Simulation summary

Within r2SCANh, TiGe11N16 in Pm is found to have a volume of 12.4 Å³ per atom.
Within r2SCAN+rVV10, ZnK2S2 in #72 is found to have an elongation of the equilibrium shape of 1.31, a flatness of the equilibrium shape of 1.21, a share of the equilibrium shape on its main form of face of 32 %, a mean surface energy of the equilibrium shape of 0.402 J/m², a formation energy of a 5 nm particle of -1.187 eV per atom and a sphericity of the equilibrium shape of 0.90.
Within DFT-r2SCAN, AuCo14(001) in #136 is found to have a surface energy of 1.98 J/m².
The (112) surface of MnFe2B4 in Immm was studied in RPBE, where its adsorption energy of H by RPBE equals -0.38 eV, its adsorption energy of N by RPBE equals -0.30 eV and its adsorption energy of H less that of N by RPBE equals -0.08 eV.